DFT results

compound; system; functional; remark; log₁₀ of the upper-bound high-pressure-limit rate coefficient in s⁻¹ at 200 °C; log₁₀ of the upper-bound high-pressure-limit rate coefficient in s⁻¹ at 300 °C; log₁₀ of the upper-bound high-pressure-limit rate coefficient in s⁻¹ at 400 °C
gas-phase reaction Mn2(CO)10 → 2 Mn(CO)5; -; a collision-limit estimate on r2SCAN-D4//PBE0-D3(BJ); "not checked against measurements; the dimer is a loose pair"; 3.5; 6.6; 8.7
gas-phase reaction Pt(CO)3(CNMe) → Pt(CO)3 + CNMe; CNMe: methyl isocyanide; a collision-limit estimate on r2SCAN-D4//PBE0-D3(BJ); not checked against measurements; 8.0; 9.7; 10.8
gas-phase reaction InMe2F → InMeF + Me; -; a collision-limit estimate on r2SCAN-D4//PBE0-D3(BJ); not checked against measurements; -7.7; -3.2; 0.0
gas-phase reaction Cr(CO)5(OH2) → Cr(CO)4(OH2) + CO; -; a collision-limit estimate on ωB97M(2)//PBE0-D3(BJ); "not checked against measurements; a structure keeps a stray imaginary mode"; 2.2; 4.9; 6.8